Simulation summary

Compound, Space group, Case, Theory, Remark, Result
cubic thallium manganese chloride, "Pm-3m, no. 221", -, PBE+U, -, net magnetization 0.00 μB/atom
Sc3B5C, P-62m, -, r²SCAN+rVV10, -, calculated VBM–CBM gap 0.00 eV
Br6Ni2Pd, "P2/m, no. 10", -, r²SCAN+rVV10, the magnetic order is undecided, maximum on-site magnetic moment 1.53 Bohr magnetons; saturation magnetisation μ_0M_s 0.21 T; ferromagnetic stabilization energy relative to the lowest competing magnetic order 0.0 meV per magnetic atom
Al3Te5Tl, "P2_1/m, no. 11", -, r²SCAN+rVV10, -, net magnetization 0.00 μB/atom
Co3(BO3)2, Pnnm, -, r²SCAN+U+rVV10, -, ΔHf -1.90 eV atom⁻¹
NaGd2ScS5, Cmcm, -, GGA-PBE, -, density 4.25 g cm⁻³; cohesive energy 4.98 eV atom⁻¹
(C3H3N3)2(I2), "P-1, no. 2", -, HSE06, -, calculated direct gap Eg^dir 3.38 eV
Cr2F9, P1, share: 10, HSE06 with 10% exact exchange, -, HSE06 band gap with 10% exact exchange 0.00 eV
AuSnY, "R3m, no. 160", -, r²SCAN+rVV10, -, ΔHf -0.92 eV atom⁻¹
F6MnNb, "P-1, no. 2", -, r²SCAN+U+rVV10, the magnetic order is undecided, maximum on-site magnetic moment 4.24 Bohr magnetons; saturation magnetisation μ_0M_s 0.00 T
Ba2SiH, Pmn21, -, r²SCAN, -, calculated direct gap Eg^dir 0.78 eV
GeIrMn2, "P4/mmm, no. 123", -, r²SCAN, -, ΔHf -0.35 eV atom⁻¹